Task: estimate the r²SCAN+U result for Ti₂MnCu₂O₈ (C2).
Answer: bulk modulus 145 GPa

Task: estimate the r²SCAN+rVV10 result for Y₃Se₄ (Cmmm).
Answer: bulk modulus 60 GPa